Computed values

The (001) facet of Cu3Nb2O8 (copper niobium oxide) (P-1) (slab thickness = 5.8 Å) was studied in PBEsol (remark: not the ground state; doubtful), where its surface energy σ equals 0.61 J m⁻².

Within r2SCAN, the (11-20) facet of Sc2BiS (scandium bismuth sulfide) (R-3m) (slab thickness = 7.6 Å) is found to have a surface energy σ of 0.89 J m⁻².

Within PBEsol, the (010) surface of MoNiB2 (P21/m) (12.1 Å film) is found to have a surface energy σ of 3.47 J m⁻².

The (001) facet of HfAs (hafnium arsenide) (Cmcm) (slab thickness = 4.4 Å) was studied in BEEF-vdW, where its surface energy σ equals 1.30 J m⁻².

Within HSE06, the (001) surface of Mg5In6Ga (Immm) (6.7 Å film) (remark: doubtful: it includes the strain energy of another functional's geometry) is found to have a surface energy σ of 0.65 J m⁻².

Within PBEsol, In2GaAsSb2(100) (I-4m2) (slab thickness = 11.0 Å) is found to have a surface energy σ of 0.50 J m⁻².

Within PBEsol, the (101) facet of BaLa4 intermetallic (I4/mmm) (slab thickness = 3.7 Å) is found to have a surface energy σ of 0.80 J m⁻².

Na2Ta2SeS3(11-20) (P3m1) (slab thickness = 8.5 Å) was studied in r2SCAN (remark: doubtful: it includes the strain energy of another functional's geometry), where its surface energy σ equals 1.09 J m⁻².

Within vdW-DF2, the (0001) facet of Au4Zn intermetallic (R-3m) (slab thickness = 11.4 Å) (remark: doubtful: it includes the strain energy of another functional's geometry) is found to have a surface energy σ of 0.28 J m⁻².

The (100) facet of Hf2Ta3VC6 (hafnium tantalum vanadium carbide) (C2/m) (slab thickness = 14.1 Å) was studied in r2SCAN+SOC (remark: doubtful: it includes the strain energy of another functional's geometry), where its surface energy σ equals 3.64 J m⁻².

Within PET-MAD-S 1.6 (machine-learned potential), the (11-20) surface of SrInAlGe2 (P3m1) (4.4 Å film) is found to have a surface energy σ of 0.74 J m⁻².

Within HISS, the (101) facet of Ta4CoSi (tantalum cobalt silicide) (P4/mcc) (slab thickness = 5.8 Å) (remark: doubtful: it includes the strain energy of another functional's geometry) is found to have a surface energy σ of 3.12 J m⁻².

Within LDA, RhAsS(110) (P213) (slab thickness = 4.1 Å) (remark: doubtful: it includes the strain energy of another functional's geometry) is found to have a surface energy σ of 1.75 J m⁻².

Within PBEsol, Ag2SeO4(001) (Fddd) (slab thickness = 6.3 Å) is found to have a surface energy σ of 0.34 J m⁻².

Within r2SCAN+SOC, the (101) facet of IrAuSn4 intermetallic (P4/mmm) (slab thickness = 15.0 Å) (remark: doubtful: it includes the strain energy of another functional's geometry) is found to have a surface energy σ of 0.54 J m⁻².

Within r2SCAN, the (100) facet of Sc2Ni2Si (scandium nickel silicide) (Immm) (slab thickness = 7.8 Å) is found to have a surface energy σ of 1.84 J m⁻².